{"formula": "tantalum tin sulfide TaSn2S6", "sg": "No. 12", "xc": "DFT (r2SCAN)", "remark": "doubtful: it includes the strain energy of another functional's geometry", "formation enthalpy [eV/atom]": -0.70}
{"formula": "zirconium titanium antimonide ZrTi6Sb6", "sg": "No. 191", "case": "(10-11) facet, 12.9 Å thin film", "xc": "optB88-vdW", "density of states N(E) averaged over approximately E_F ± 0.2 eV [states/eV per atom]": 0.718}
{"formula": "Ca2FeO3Br", "sg": "P4/nmm", "case": "sheet, 1 layer", "xc": "HSE06+D3(BJ)", "remark": "not the ground state", "ionization potential (IP) [eV]": 5.59}
{"formula": "majindeite (Mo3Mg2O8)", "case": "In(Mo), 1 in every 6 substituted", "xc": "r²SCAN+D3(BJ)", "remark": "doubtful: it includes the strain energy of another functional's geometry", "substitution energy E_sub [eV]": 2.52}
{"formula": "In4P3Sb", "sg": "No. 1", "case": "Se(Sb) (site 1 of 2), 1 in every 4 substituted", "xc": "r²SCAN+SOC", "remark": "doubtful", "substitution energy E_sub [eV]": -0.45}
{"formula": "TiSn4S10", "sg": "P-3m1", "case": "Al substituting for Sn (site 2 of 2), 1 in 16", "xc": "r²SCAN+D3(BJ)", "lattice constant a [Å]": 3.604, "cell length c [Å]": 29.39, "average distance from the dopant site to its 6 nearest neighbors [Å]": 2.451, "relative change in mean atomic volume [%]": -1.100}
{"formula": "W4S6TeSe", "sg": "No. 6", "xc": "PET-MAD-S 1.6+D3(BJ) (machine-learned potential)", "Hill shear modulus [GPa]": 36.39, "E_Hill [GPa]": 90.88, "highest phonon frequency at q = 0 for the cell used in the calculation [1/cm]": 423.9, "ΔH_mix relative to W2S3Te (R3m) and W2S3Se (R3m) [meV atom⁻¹]": -3.988, "isotropic Poisson ratio (VRH)": 0.249}
{"formula": "Ag2MgGeS4 (100) surface", "sg": "No. 82", "case": "11.3 Å thin film", "xc": "r²SCAN+rVV10", "γ_surf [J m⁻²]": 0.76}
{"formula": "Y-Pt-Au-Zn compound Y3Pt2AuZn3", "sg": "No. 189", "xc": "hybrid DFT (HSE06)", "density of states N(E) averaged over approximately E_F ± 0.2 eV [states/eV per atom]": 0.565}
{"formula": "V3Ag2S6Te", "sg": "No. 189", "case": "Cu(Ag), 1 in every 6 substituted", "xc": "DFT (LDA)", "remark": "doubtful: it includes the strain energy of another functional's geometry", "substitution energy E_sub [eV]": 0.45}
{"formula": "silver zinc aluminum sulfide AgZn2AlS4", "sg": "No. 121", "xc": "DFT (PBEsol)", "C33 [GPa]": 99.23, "C44 [GPa]": 37.98, "isotropic Poisson ratio (VRH)": 0.339, "aggregate compressional wave velocity V_P [km/s]": 5.282, "transverse acoustic velocity v_T in polycrystalline form [km/s]": 2.608, "Debye temperature (elastic) [K]": 321.4}
{"formula": "D022 Ni3Mo (100) surface", "case": "5.3 Å thin film", "xc": "DFT (r2SCAN)", "density of states N(E) averaged over approximately E_F ± 0.2 eV [states/eV per atom]": 1.084}
{"formula": "scandium bismuth ruthenium oxide ScBiRu2O6", "sg": "No. 146", "case": "Al(Sc), 1 in every 4 substituted", "xc": "BEEF-vdW", "remark": "doubtful: it includes the strain energy of another functional's geometry", "substitution energy E_sub [eV]": 2.08}
{"formula": "Ti-W-Cu compound TiWCu", "sg": "No. 129", "case": "(100) facet, 4.7 Å thin film", "xc": "DFT (PBEsol)", "γ_surf [J m⁻²]": 2.94}
{"formula": "Mg-Zr-Co-Ru compound MgZr3Co3Ru", "sg": "No. 8", "xc": "SOGGA", "density of states N(E) averaged over approximately E_F ± 0.4 eV [states/eV per atom]": 0.612, "spin polarization P close to the Fermi level [%]": 19.74, "maximum local spin moment [Bohr magnetons]": 0.668}
{"formula": "hafnium tantalum niobium carbide HfTaNbC3", "sg": "No. 156", "case": "Si(C) (site 5 of 6), 1 in every 24 substituted", "xc": "hybrid DFT (HSE06)", "density of states N(E) averaged over approximately E_F ± 0.4 eV [states/eV per atom]": 0.251}
{"formula": "barium strontium gold oxide Ba4SrAu2O8", "sg": "No. 139", "case": "neutral Sr(Ba), vs. pure elements, 30 atoms/cell", "xc": "r²SCAN+D4", "formation energy [eV]": -0.22}
{"formula": "indium gallium aluminum telluride In2GaAlTe4", "sg": "No. 121", "case": "(100) facet, 16.6 Å thin film", "xc": "DFT (LDA)", "remark": "doubtful: the cells may differ in a second way, such as a distortion that only some of them made, so their differences needn't come from the stated change", "ionization potential (IP) [eV]": 5.31}
{"formula": "Pt-Pd-Cu compound PtPd4Cu4", "sg": "No. 139", "case": "(001) facet, 5.6 Å thin film", "xc": "r²SCAN+rVV10", "WF [eV]": 5.01}
{"formula": "manganese platinum selenide MnPt2Se6", "case": "freestanding sheet", "xc": "DFT (PBEsol)", "ionization potential (IP) [eV]": 5.41}
{"formula": "Ir-Rh-Co-Ni compound Ir2RhCo4Ni", "sg": "No. 123", "case": "neutral Rh(Ir) (next to 8 Co and 4 Ni), vs. pure elements, 32 atoms/cell", "xc": "MACE-MPA-0 (machine-learned potential)", "formation energy [eV]": 0.06}
{"formula": "BaAu2Sn", "sg": "P63/mmc", "case": "Cu substituting for Au, 25% Cu", "xc": "DFT (PBEsol)", "density of states N(E) averaged over approximately E_F ± 0.4 eV [states/eV per atom]": 0.451}
{"formula": "hafnium niobium titanium oxide HfNb2TiO8", "sg": "No. 35", "xc": "MACE-MPA-0 (machine-learned potential)", "remark": "without LO-TO splitting", "highest phonon wavenumber at q = 0 (without LO–TO splitting) [1/cm]": 608}
{"formula": "Mg-Ag-Ga compound Mg4AgGa5", "sg": "No. 123", "case": "(110) facet, 4.2 Å thin film", "xc": "vdW-DF2", "remark": "doubtful: it includes the strain energy of another functional's geometry", "γ_surf [J m⁻²]": 0.43}
{"formula": "Hf-Au-Zn compound HfAuZn4", "sg": "No. 191", "xc": "r²SCAN+SOC", "density of states N(E) averaged over approximately E_F ± 0.4 eV [states/eV per atom]": 0.341}
{"formula": "AlInBSb3", "sg": "No. 8", "xc": "SevenNet-0 (machine-learned potential)", "transverse acoustic velocity v_T in polycrystalline form [km/s]": 1.498, "Debye temperature (elastic) [K]": 168.0}
{"formula": "La-Rh-In compound LaRhIn", "sg": "No. 189", "case": "(10-10) facet, 13.1 Å thin film", "xc": "hybrid DFT (HSE06)", "computed bandgap energy [eV]": 0.00}
{"formula": "Ag-In compound Ag3In", "sg": "No. 194", "xc": "hybrid DFT (HSE06)", "density of states N(E) averaged over approximately E_F ± 0.2 eV [states/eV per atom]": 0.263}
{"formula": "zirconium ruthenium sulfide Zr6RuS", "sg": "No. 2", "xc": "hybrid DFT (HSE06)", "remark": "doubtful: it includes the strain energy of another functional's geometry", "formation enthalpy [eV/atom]": -0.55}
{"formula": "iron tin germanide Fe13Sn2Ge", "sg": "No. 123", "xc": "SCAN+rVV10", "remark": "doubtful: it includes the strain energy of another functional's geometry", "ΔH_mix relative to Fe13Ge3 (Pm-3m) and Fe13Sn3 (Pm-3m) [meV atom⁻¹]": 10.70}
{"formula": "Hf-Pd-Au compound HfPd4Au4", "sg": "No. 139", "case": "(110) facet, 12.2 Å thin film", "xc": "DFT (r2SCAN)", "computed bandgap energy [eV]": 0.00}
{"formula": "B4CO4 (110) surface", "sg": "No. 82", "case": "8.1 Å thin film", "xc": "DFT (LDA)", "remark": "doubtful: it includes the strain energy of another functional's geometry", "γ_surf [J m⁻²]": 1.56}